{"formula": "Ti3S2O4", "sg": "#12", "xc": "r²SCAN+D3(BJ)", "harmonic mean of the directional hole effective masses [m0]": 0.583, "Γ-point frequency of the computational cell's topmost phonon branch [1/cm]": 649.9}
{"formula": "CuIn2SbSe2", "sg": "#119", "xc": "DFT-HSE06", "remark": "doubtful: the gap is so narrow that the bands may be inverted", "harmonic mean of the directional hole effective masses [m0]": 0.097}
{"formula": "NbV2Mn3Al6", "sg": "#44", "xc": "DFT (LDA)", "remark": "doubtful: the gap is so narrow that the bands may be inverted", "harmonic mean of the directional hole effective masses [m0]": 0.687}
{"formula": "Lu4S3O4", "sg": "#38", "xc": "DFT-PBEsol", "harmonic mean of the directional hole effective masses [m0]": 0.757, "Hill shear modulus [GPa]": 50.07, "VRH Young's modulus [GPa]": 130.1, "Poisson's ratio (Voigt–Reuss–Hill average)": 0.299, "longitudinal wave velocity of the polycrystalline aggregate [km/s]": 4.571}
{"formula": "BaSrBr2I2", "sg": "Imma", "xc": "DFT-PBEsol", "harmonic mean of the directional hole effective masses [m0]": 0.922, "Hill shear modulus [GPa]": 8.02, "VRH Young's modulus [GPa]": 21.92, "Γ-point frequency of the computational cell's topmost phonon branch [1/cm]": 148.5, "Poisson's ratio (Voigt–Reuss–Hill average)": 0.366, "longitudinal wave velocity of the polycrystalline aggregate [km/s]": 2.744}
{"formula": "Ca2Li2SeTeF2", "sg": "P4mm", "xc": "DFT (LDA)", "remark": "doubtful", "harmonic mean of the directional hole effective masses [m0]": 0.595}
{"formula": "Y3GaO6", "sg": "#146", "xc": "DFT-PBEsol", "remark": "doubtful", "harmonic mean of the directional hole effective masses [m0]": 2.653}
{"formula": "CuGeNO", "sg": "#26", "xc": "mBEEF", "remark": "doubtful", "harmonic mean of the directional hole effective masses [m0]": 1.150}
{"formula": "CsRbMgSe2", "sg": "#119", "xc": "DFT-r2SCAN", "remark": "doubtful", "harmonic mean of the directional hole effective masses [m0]": 4.160}
{"formula": "Cs2SnP2", "sg": "Ibam", "xc": "MS-PBEl", "harmonic mean of the directional hole effective masses [m0]": 1.271}
{"formula": "WGaS4", "sg": "C2/m", "xc": "HSE12s", "harmonic mean of the directional hole effective masses [m0]": 0.347}
{"formula": "ScAgSe2", "sg": "#156", "xc": "DFT-PBEsol", "harmonic mean of the directional hole effective masses [m0]": 0.306, "Hill shear modulus [GPa]": 16.96, "VRH Young's modulus [GPa]": 46.98, "stiffness matrix element C11 [GPa]": 93.35, "stiffness matrix element C12 [GPa]": 46.98}
{"formula": "K2SrMg2S4", "sg": "#12", "xc": "DFT-r2SCAN", "harmonic mean of the directional hole effective masses [m0]": 1.087}
{"formula": "KNaZn2Sb2", "sg": "#164", "xc": "DFT (LDA)", "remark": "doubtful: it relaxed to a cell whose proportions differ from the given one's by over 8%", "harmonic mean of the directional hole effective masses [m0]": 0.124}
{"formula": "KNa2P", "sg": "#225", "xc": "TASK", "harmonic mean of the directional hole effective masses [m0]": 0.643}
{"formula": "BaSr3O8", "sg": "Immm", "xc": "DFT-r2SCAN", "harmonic mean of the directional hole effective masses [m0]": 2.571, "Γ-point frequency of the computational cell's topmost phonon branch [1/cm]": 936.5}